crystal, symmetry, system, theory, remark, result
HfB2, P6/mmm, "Ca on Hf's site, rich limits set by the pure elements or spontaneous vacancies, ignoring other compounds", r2SCAN meta-GGA, not checked against measurements; may not be converged with the cell's size, "solution energy (Hf-rich, Ca from bulk Ca) 2.50 eV; solution energy (B-rich, Ca from bulk Ca) -0.71 eV"
fluorine-containing Σ = 5 (001) twist boundary in face-centred cubic Cu, -, 1.56 solute atoms per nm², r2SCAN meta-GGA, this method missed its lab check, segregation energy from its most stable site in bulk Cu (negative if bound) (most stable site) -0.75 eV
Ru(10-10) with 1.1 Cl per nm² on its terrace, -, "etch step *RuOCl + *Cl → RuOCl2(g) (the Ru is an adatom, and takes Cl from the terrace), 0.92 nm² cell", r²SCAN+rVV10, r2SCAN+rVV10's magnetism here may be an artefact, Ru-Cl distance at the transition state (a bond that the reaction forms) 3.23 Å; Ru-Cl distance at the transition state (a bond that the reaction breaks) 3.43 Å; lower bound on the transition state's imaginary frequency 73 cm-1
tetragonal hafnium silicate, I41/amd, "Ti(Hf)-V(Si) pair, in its lowest form at each charge", r2SCAN meta-GGA, not checked against measurements, "relaxation volume (charge -1, Fermi level at the valence band top) 2.1 Å³; relaxation volume (charge -1, Fermi level at the conduction band bottom) -1.9 Å³"
"indium gallium oxide (amorphous, 3 In per 1 Ga)", -, "O atom (bonded to 1 In and 2 Ga; 3.60 Å from the defect) at an O vacancy (charge +2; the missing O was bonded to 2 In and 2 Ga; nearest metals Ga at 2.0 Å, Ga at 2.1 Å, In at 2.6 Å, In at 2.7 Å and In at 3.6 Å)", r2SCAN meta-GGA, such values missed their lab check; a learned potential made the glass, quadrupole coupling C_Q of ¹⁷O 2.99 MHz; field-gradient asymmetry η 0.55
amorphous-phase GeSe, -, one N2 molecule, transition-state theory on r²SCAN+rVV10, "not checked against measurements; a learned potential made the glass; uncertain by an order of magnitude or more; a real film may be far more permeable; in some cells a lower path may be missing, or the top is approximate, as no saddle converged, or the barrier is only a lower bound for its path", "log10 of the permeability in mol/(m s Pa) (dilute gas, 25 °C, median over 5 cells) -40.8; log10 of the permeability in mol/(m s Pa) (dilute gas, 200 °C, median over 5 cells) -31.3; log10 of the permeability in mol/(m s Pa) (dilute gas, 400 °C, median over 5 cells) -26.4"
ZrSi2, Cmcm, "F trapped at a vacancy of Si, the lowest of the inequivalent Si sites, F next to 2 Zr and 3 Si", r2SCAN meta-GGA, not checked against measurements, "binding energy of interstitial F to the vacancy (positive if they attract, without zero-point energy) 1.90 eV; binding energy of interstitial F to the vacancy (positive if they attract, with zero-point energy) 1.92 eV"
H:Si(001)-2×1, -, "reaction Ga(CH3)3(g) + H* → Ga(CH3)2* + CH4(g) (exchange with a surface group; the two bonds swap partners) at a surface Ge atom next to Si, 2.36 nm² cell", HSE06-D3(BJ)//r²SCAN+rVV10 with a CCSD(T) cluster correction, not checked against measurements, "adsorption energy before reaction (negative if bound) -0.51 eV; reaction energy (from the separated reactants to the separated products) -1.19 eV; reaction energy (from the separated reactants to the adsorbed products, before desorption) -1.36 eV; desorption energy of the gaseous product 0.17 eV"